Calculated properties

According to GGA-PBEsol, As substituting for Te (next to 1 Ag, 1 Cu and 2 In) in Ag3CuIn4Te8 (P-4) (1 in 16) has a substitution energy of 0.78 eV. According to r²SCAN, an Au-on-Pd substitution (site 3 of 4) in CaMg2Pd9 (P4/mmm) (on 1 of 18 sublattice sites) has a substitution energy of -0.24 eV. At the PET-OMAD-S (machine-learned potential) level, a Si-on-In substitution (next to 4 As) in In4AlN2As3 (Cm) (on 1 of 12 sublattice sites) shows a substitution energy of -0.46 eV. At the HSE level, Al substituting for Si (5-fold site) in Y2NbIr4Si3 (P-4m2) (1 in 12) shows a substitution energy of 0.67 eV.